{"formula": "Si2 Sn1", "sg": "I-4m2, No. 119", "case": "+1% (001) biaxial strain", "xc": "DFT-LDA", "calculated Eg^dir [eV]": 0.257}
{"formula": "Al2 N3 Sc1", "sg": "I-4m2, No. 119", "case": "+2% strain along [001], no Poisson relaxation", "xc": "GGA-PBEsol", "calculated Eg^dir [eV]": 2.363}
{"formula": "Al4 Ge1 O8", "sg": "C2/m, No. 12", "case": "ε_[100] = +1%, uniaxial", "xc": "HSE06 hybrid DFT", "calculated Eg^dir [eV]": 5.997}
{"formula": "Hg1 Pb3 S1 Te3", "sg": "Amm2, No. 38", "xc": "r2SCAN meta-GGA", "calculated Eg^dir [eV]": 0.836}
{"formula": "As1 Ga1 In2 Sb2", "sg": "P-4m2, No. 115", "xc": "HSE06 hybrid DFT", "calculated Eg^dir [eV]": 0.252}
{"formula": "ordered SrSe0.75Te0.25", "sg": "I4/mmm, No. 139", "xc": "GLLB-SC", "calculated Eg^dir [eV]": 4.138}
{"formula": "C1 Ga1 N1 Si1", "sg": "P3m1, No. 156", "xc": "r2SCAN meta-GGA", "calculated Eg^dir [eV]": 3.323}
{"formula": "Al2 Ga1 In3 Sb6", "sg": "P31m, No. 157", "case": "under biaxial strain of +1.5% in the (0001) plane, other dimensions fixed", "xc": "HSE06 hybrid DFT", "calculated Eg^dir [eV]": 0.617, "E(ε) − E(0) [meV/atom]": 5.243, "average in-plane normal stress (+ tensile, − compressive) [GPa]": 1.692}
{"formula": "Sc2B3N5", "sg": "Imm2", "xc": "HSE06 hybrid DFT", "calculated Eg^dir [eV]": 0.605}
{"formula": "Ba1 Ca2 O3", "sg": "Immm, No. 71", "xc": "HSE06 hybrid DFT", "calculated Eg^dir [eV]": 4.225}
{"formula": "silver metaborate (AgBO2)", "sg": "Cc, No. 9", "xc": "DFT-LDA", "calculated Eg^dir [eV]": 1.368}
{"formula": "Sc4GaAlN6", "sg": "Amm2", "xc": "DSH", "calculated Eg^dir [eV]": 1.979}
{"formula": "Ba2 Bi1 La1 O6", "sg": "C2/m, No. 12", "case": "ε_[010] = -3%, uniaxial", "xc": "WC", "calculated Eg^dir [eV]": 2.485, "expt.": "unstrained Ba2 Bi1 La1 O6 (monoclinic double perovskite, C2/m): optical gap = 1.77 eV (powder, diffuse reflectance)"}
{"formula": "Br1 C1 Cl1 N2 Sr2", "sg": "Cm, No. 8", "xc": "HSE06 hybrid DFT", "calculated Eg^dir [eV]": 5.770}
{"formula": "I3 K1 Sr1", "sg": "Cmcm, No. 63", "case": "under 8 GPa", "xc": "r2SCAN meta-GGA", "calculated Eg^dir [eV]": 3.842}
{"formula": "As1 Pd1 Y1", "sg": "F-43m, No. 216", "xc": "GW (G0W0 from HSE06)", "calculated Eg^dir [eV]": 0.754}
{"formula": "La1 Te2 Tl1", "sg": "R3m, No. 160", "case": "in the KLaTe2 lattice", "xc": "PBE0", "calculated Eg^dir [eV]": 3.177}
{"formula": "F6 Ge1 Li1 Rb1", "sg": "P312, No. 149", "xc": "DD-RSH-CAM", "calculated Eg^dir [eV]": 14.05}
{"formula": "N1 O1 Sb1 Th2", "sg": "P3m1, No. 156", "xc": "HSE06 hybrid DFT", "calculated Eg^dir [eV]": 0.442}
{"formula": "rutile tin(IV) oxide", "xc": "DFT-LDA", "calculated Eg^dir [eV]": 1.136, "expt.": "band gap = 3.54 eV (rutile, 298 K, direct)"}
{"formula": "O6 Sc2 Zn3", "sg": "R3m, No. 160", "xc": "RS-DDH", "calculated Eg^dir [eV]": 4.412}
{"formula": "Fr1 Li3 S2", "sg": "P-3m1, No. 164", "xc": "r2SCAN+D4+SOC", "calculated Eg^dir [eV]": 3.173}
{"formula": "As1 P1 S6 Sr2", "sg": "R3, No. 146", "xc": "DD-PBE0", "calculated Eg^dir [eV]": 3.544}
{"formula": "Br1 K2 Na1 O1", "sg": "P4/mmm, No. 123", "xc": "AM05", "calculated Eg^dir [eV]": 1.354}
{"formula": "Au1 C4 N4 Rb3", "sg": "R3c, No. 161", "case": "in the K3AuC4N4 lattice", "xc": "GW (G0W0 from r2SCAN)", "calculated Eg^dir [eV]": 6.786}
{"formula": "HfZrTi2Ni4Ge4", "sg": "Pm", "case": "+1.12% shear strain between [010] and [001]", "xc": "N12-SX", "calculated Eg^dir [eV]": 0.790}
{"formula": "Cd4SSe3", "sg": "Pm", "case": "-1.6% biaxial strain in the (001) plane", "xc": "GW (G0W0 from HSE06)", "calculated Eg^dir [eV]": 1.767}
{"formula": "Bi1 Cs1 F6 K2", "sg": "R3, No. 146", "case": "under 3 GPa", "xc": "CAM-B3LYP", "calculated Eg^dir [eV]": 9.230}
{"formula": "O4 Sn1 Ti1", "sg": "I41md, No. 109", "xc": "TPSSh", "calculated Eg^dir [eV]": 2.824}
{"formula": "ZnHfN2", "sg": "R-3m", "xc": "HSE06 hybrid DFT", "calculated Eg^dir [eV]": 3.231}
{"formula": "barium aluminum tantalate (Ba2AlTaO6)", "sg": "Pmmm, No. 47", "case": "in the Pb2AlTaO6 lattice", "xc": "mBJ", "calculated Eg^dir [eV]": 2.391}
{"formula": "As1 Cd1 Cl6 Tl1", "sg": "P312, No. 149", "xc": "GGA-PBEsol", "calculated Eg^dir [eV]": 3.058}